LAK on r²SCAN geometries run on amorphous ternary oxide containing indium and gallium in a mole ratio of 3 to 1, O atom (bonded to 3 In at 2.08 to 2.12 Å), quenched sample no. 5, free of defects (remark: such values missed their lab check; a learned potential made the glass) finished: C_Q(¹⁷O) = 3.77 MHz
rev-vdW-DF2 run on CpCo(CO)2/Ta(110) (bare surface), not dissociated, surface concentration 0.81E14 cm-2 (remark: the same calculation in r2SCAN+rVV10 missed its lab check) finished: binding energy to the surface (negative if bound) = -5.82 eV